Calculated properties

| Compound | Symmetry | System | Method | Remark | Result |
|---|---|---|---|---|---|
| monoclinic titanium tantalum oxide TiTaO4 | P2/c, #13 | - | HSE06 | - | maximum site-projected spin moment 0.870 Bohr magnetons |
| Hf4SnS4Se6 | P3m1 | +3% uniaxial strain along [1-100], other dimensions held | HSE06 | - | calculated lowest direct band-gap energy E_dir 1.728 eV |
| rhombohedral Bi6O8S | R-3, #148 | under an applied pressure of 5 GPa | HSE06 | - | calculated lowest direct band-gap energy E_dir 2.861 eV |
| Fe4Ir3Ni | I4/mmm | - | vdW-DF-cx | not the ground state | magnetic moment 1.14 μ_B/atom |
| trigonal Sn2NbS4Se2 | P3m1, #156 | - | rev-vdW-DF2 | - | atomic volume 23.0 Å3/atom |
| LaInH6 | R-3m | on the lattice of LaRhH6 | optB86b-vdW | - | density of states within about 0.2 eV of the Fermi energy 0.104 states/eV per atom |
| Co3Pd2 | P-3m1 | - | PET-OMat-S (machine-learned potential) | - | elastic constant C44 43.19 GPa; Voigt-Reuss-Hill Poisson ratio ν_VRH 0.346; polycrystalline longitudinal sound velocity 5.113 km/s; transverse elastic wave velocity in the polycrystal 2.478 km/s; Debye temperature from elastic wave velocities 354.3 K |
| triclinic C24H20ClNO2Se2 | P-1, #2 | - | rVV10 | doubtful | conduction-band effective mass 6.59 m_0 |
| monoclinic lead manganese tungsten oxide Pb2MnWO6 | C2/m, #12 | - | HSE06 | - | maximum site-projected spin moment 4.564 Bohr magnetons |
| Co5Ni7 | Cmmm | - | MACE-MPA-0 (machine-learned potential) | - | lowest zone-center optical phonon frequency (negative if imaginary) 112.5 cm-1 |
| tetragonal intermetallic CrRu4 | I4/m, #87 | - | r²SCAN | - | density of states within about 0.2 eV of the Fermi energy 1.147 states/eV per atom |
| tetragonal silver scandium telluride AgScTe2 | I-42d, #122 | - | HSE06 | - | calculated lowest direct band-gap energy E_dir 2.475 eV |
| orthorhombic intermetallic Fe7Pt | Pmmm, #47 | - | GGA-PBEsol | - | atomic volume 11.8 Å3/atom |
| monoclinic palladium platinum carbide Pd2PtC2 | C2, #5 | ε_biax = -4.5% in the (010) plane | GGA-PBEsol | - | density of states within about 0.2 eV of the Fermi energy 0.391 states/eV per atom; energy difference ΔE with respect to the unstrained lattice 33.19 meV/atom; average of the two in-plane principal stresses (tension taken as positive) -10.43 GPa |
| rhombohedral intermetallic LaAu | R-3m, #166 | - | r²SCAN | - | compression modulus 59 GPa |
| triclinic CH3F2NOS | P-1, #2 | under an applied pressure of 0.5 GPa | HSE06+BSE | - | ground-state direct-exciton binding energy 2.988 eV; E_X (lowest bright state) 5.463 eV; index of refraction n at a wavelength of 589 nm accounting for electron-hole attraction 1.625 |
| triclinic C16H4Cl4N4 | P-1, #2 | ε_biax = +0.5% in the (001) plane | r²SCAN+D3(BJ) | doubtful | conduction-band effective mass 3.48 m_0 |
| cubic intermetallic TiTa3 | Fm-3m, #225 | - | LDA | - | compression modulus 192 GPa |
| tetragonal intermetallic Ca2PdGa3Al4 | P-4m2, #115 | - | r²SCAN+rVV10 | - | density of states within about 0.2 eV of the Fermi energy 0.293 states/eV per atom |
| monoclinic C4F12O5Sb2 | C2/c, #15 | under an applied pressure of 2 GPa | rVV10 | - | lowest zone-center optical phonon frequency (negative if imaginary) 33.89 cm-1 |
| tetragonal cesium chromium oxide Cs3CrO8 | I-42m, #121 | - | AM05 | - | calculated electronic band gap 1.42 eV |
| HfRh4Ag2Si | P4/mmm | - | HSE06 | - | density of states within about 0.2 eV of the Fermi energy 0.356 states/eV per atom; arithmetic mean of the Voigt and Reuss shear moduli 50.42 GPa; modulus of elasticity (Hill average) 139.8 GPa; elastic constant C11 269.3 GPa; elastic constant C12 152.4 GPa; elastic constant C13 186.4 GPa |
| tetragonal cesium lead bromide CsPbBr3 | P4/mbm, #127 | - | revTPSS | - | threshold energy for strong absorption (10 per micrometer) 2.969 eV; reflectance R at λ = 589 nm 16.48 %; n at 589 nm 2.366; optical extinction coefficient at a wavelength of 589 nm 0.029; n at 193 nm 1.665; optical extinction coefficient at a wavelength of 193 nm 0.596 |
| BaSc2Te4O12 | P-1 | -1.2% uniaxial strain along [100] | r²SCAN | - | threshold energy for strong absorption (10 per micrometer) 4.202 eV; reflectance R at λ = 589 nm 11.78 %; n at 589 nm 2.045; optical extinction coefficient at a wavelength of 589 nm 0.000; n at 193 nm 2.265; optical extinction coefficient at a wavelength of 193 nm 1.230 |